Computed values

The etch step Br(g) → Br (on its neighbour Si), with the surface's Si-Si parted (the first reaction of Br• near the Si-Si dimer bond of (*Si)2(*SiF)SiF) on (2×1) Si(100) with F on every dimer atom, one each (lateral cell area of 1.18 nm²) was studied in r2SCAN+rVV10 (remark: this method missed its lab check on barriers; a barrierless path may exist; a lower path may exist; another bond may react more easily; its electronic state is in doubt; other bonds change too; semilocal DFT tends to lower or remove radicals' barriers; the etchant has already bound at the start; the path was followed in a higher electronic state; the saddle may be that of another motion; without the halogen atom's spin-orbit coupling), where its TS energy relative to separated reactants equals -1.05 eV. The reaction Si-C + CH3OH → Si-OCH3 + H-C of one molecule with one Si-C bond in hydrogenated amorphous SiC with 42 atomic percent hydrogen (simulated as Si40C44H60) (at a 1.86 Å scissile bond chosen as representative, where the attacked silicon has 1 H and 3 C ligands and the leaving carbon binds 4 Si, its other bonds at 95°, 104° and 109° to this one) was studied in PBE0-D3(BJ) on r2SCAN+rVV10 geometries (remark: barely checked against measurements; the glass is a bond-switching model; probably about 0.2 eV too low, to judge by coupled cluster on molecules), where its reaction barrier measured from the free molecule and the empty glass equals 2.76 eV and its activation energy relative to the molecule's lowest-energy state next to the bond equals 2.37 eV. The reaction Se-Se + H2O → Se-OH + H-Se of one molecule with one Se-Se bond in As2Se3 with an amorphous structure (at one 2.46 Å bond picked for a low transition state, with the attacked Se bonded to 1 As and 1 Se, and the leaving Se to 1 As and 1 Se at an angle of 80° to the bond) was studied in rev-vdW-DF2 on r2SCAN+rVV10 geometries (remark: barely checked against measurements; a learned potential made the glass; probably about 0.2 eV too low, to judge by coupled cluster on molecules), where its reaction barrier measured from the free molecule and the empty glass equals 1.08 eV and its activation energy relative to the molecule's lowest-energy state next to the bond equals 1.33 eV. Within r2SCAN on r2SCAN+rVV10 geometries, the reaction C-C + HBr → C-Br + H-C of one molecule with one C-C bond in amorphous hydrogenated carbon (a-C:H) containing 36 at.% hydrogen (C96H54 model) (representative site, C–C bond 1.57 Å, attacked C bound to 1 H and 3 C, leaving C bound to 4 C at 98°, 104° and 121° to the bond) (remark: barely checked against measurements; the glass is a bond-switching model; probably about 0.2 eV too low, to judge by coupled cluster on molecules; the highest of 2 saddles; the product is barely a minimum) is found to have a reaction barrier measured from the free molecule and the empty glass of 4.53 eV and an activation energy relative to the molecule's lowest-energy state next to the bond of 2.74 eV. Within HSE06-D3(BJ)//r2SCAN+rVV10, the ligand transfer O* + BF3 → O-BF2* + F*, which hands F to a top Zn atom (originally bonded to 3 O) on clean (10-10) facet of wurtzite-structure ZnO (lateral cell area of 1.34 nm²) (remark: not checked against measurements; a higher saddle may lie on the way; the saddle covers only a later part of the step) is found to have a TS energy relative to separated reactants of -1.27 eV. The reaction Y-O + H2 → Y-H + H-O of one molecule with one Y-O bond in Y2O3 with an amorphous structure (for one 2.32 Å Y–O bond chosen for its low-energy transition state, attacked Y coordinated by 6 O, leaving O by 3 Y, Y–O–Y angles 96° and 131° to that bond) was studied in r2SCAN+rVV10 (remark: barely checked against measurements; a learned potential made the glass; other bonds change too; probably about 0.2 eV too low, to judge by coupled cluster on molecules; the search is unsure in glasses with a metal), where its reaction barrier measured from the free molecule and the empty glass equals 0.25 eV. The etch step (*Ge)(*Si)GeCl2 + Cl(g) → (*Ge)GeCl3 + *Si• (Cl• breaking the Ge-Si back bond, from the Ge side; once the site has reacted with 1 Cl2) on Si0.5Ge0.5(100)-(2×1), with one Cl on each dimer atom (at a site where one Ge atom starts bonded to Cl at 2.18, Cl at 2.27, Si at 2.44, Ge at 2.53 Å, 1.22 nm² cell) was studied in HSE06-D3(BJ)//r2SCAN+rVV10 with a ωB97M-V cluster correction (remark: r2SCAN+rVV10 missed its lab check on barriers; includes the strain of a crowded layer; one random arrangement of the alloy; semilocal DFT tends to lower or remove radicals' barriers; the path was followed in a higher electronic state; the saddle may be that of another motion; without the halogen atom's spin-orbit coupling), where its TS energy relative to separated reactants equals 0.01 eV. The reaction Si-Si + H2 → Si-H + H-Si of one molecule with one Si-Si bond in Si-rich hydrogenated amorphous silicon nitride (a-SiN:H, 13 at.% H, Si52N56H16 supercell) (single representative site, bond length 2.37 Å, nearest neighbors 1 H, 2 N and 1 Si for the attacked Si and 2 N and 2 Si for the leaving Si, whose other bonds lie at 105°, 115° and 124° to the breaking bond) was studied in r2SCAN on r2SCAN+rVV10 geometries (remark: barely checked against measurements; the glass is a bond-switching model; other bonds change too; probably about 0.2 eV too low, to judge by coupled cluster on molecules; the highest of 2 saddles; a higher saddle may lie on the way), where its reaction barrier measured from the free molecule and the empty glass equals 2.37 eV and its activation energy relative to the molecule's lowest-energy state next to the bond equals 0.59 eV. The reaction Ca-O + H2 → Ca-H + H-O of one molecule with one Ca-O bond in CaMgSi2O6 with an amorphous structure (at one 2.45 Å bond picked for a low product, with the attacked Ca bonded to 5 O, and the leaving O to 1 Si, 1 Mg and 1 Ca at angles of 98° and 137° to the bond) was studied in r2SCAN on r2SCAN+rVV10 geometries (remark: barely checked against measurements; a learned potential made the glass; other bonds change too; probably about 0.2 eV too low, to judge by coupled cluster on molecules; the search is unsure in glasses with a metal), where its reaction barrier measured from the free molecule and the empty glass equals 1.27 eV. The reaction Ge-Ge + HCl → Ge-Cl + H-Ge of one molecule with one Ge-Ge bond in GeSe with an amorphous structure (mean of representative bonds, n = 3) was studied in r2SCAN+rVV10 (remark: barely checked against measurements; a learned potential made the glass; probably about 0.2 eV too low, to judge by coupled cluster on molecules; many such bonds gave no path; at some sites a higher saddle may lie on the way), where its reaction barrier measured from the free molecule and the empty glass equals 1.71 eV and its activation energy relative to the molecule's lowest-energy state next to the bond equals 1.47 eV. Within r2SCAN+rVV10, the reaction Nb-O + CH3OH → Nb-OCH3 + H-O of one molecule with one Nb-O bond in Nb2O5 with an amorphous structure (single 2.05 Å bond picked for low TS energy, attacked Nb 6-fold coordinated by O, leaving O 2-fold coordinated by Nb, bond angle at that O 135°) (remark: barely checked against measurements; a learned potential made the glass; probably about 0.2 eV too low, to judge by coupled cluster on molecules; the search is unsure in glasses with a metal; the attacked bond doesn't fully break) is found to have a reaction barrier measured from the free molecule and the empty glass of 0.10 eV and an activation energy relative to the molecule's lowest-energy state next to the bond of 1.07 eV. Within rev-vdW-DF2 on r2SCAN+rVV10 geometries, the reaction Si-H + HCl → Si-Cl + H2 of one molecule with one Si-H bond in H12Si108 model of a-Si:H with 10% H (one 1.5 Å Si–H bond chosen for a low-energy product, attacked Si bonded to 1 H and 3 Si, leaving H bonded to 1 Si) (remark: barely checked against measurements; a learned potential made the glass; some cells of the glass have a lower form; probably about 0.2 eV too low, to judge by coupled cluster on molecules) is found to have a reaction barrier measured from the free molecule and the empty glass of 0.87 eV.